Crystal	System	Functional	Remark	Result
non-crystalline In–Ga–Zn oxide with [In]:[Ga]:[Zn] = 2:1:1	In atom (bonded to 7 O at 2.13 to 2.62 Å), sample 8, generated by quenching, no defect introduced	r2SCAN with semicore states	such values missed their lab check, which had only other elements; a learned potential made the glass	C_Q (e²qQ/h) of ¹¹⁵In -165 MHz
B interstitial defect near the interface between SiO₂ and the underlying Si₃N₄	1.1 Å into the amorphous Si3N4 from interface 2, bonded to 1 N + 2 O at charge +3, bonded to 1 N + 1 O + 1 Si at charge -1	hybrid DFT (HSE06)	one site in one model; a metastable level; includes a wider rearrangement of the stack; not converged with the cell's size; this method missed its lab check; includes rebonding	energy of the vertical 0 → -1 charge transition level measured from the valence band edge of amorphous Si₃N₄ 4.16 eV; reorganization energy in the final charge state, q = 0 → -1 3.12 eV; 1D configuration coordinate offset ΔQ, charge states 0/-1 16.0 amu^½ Å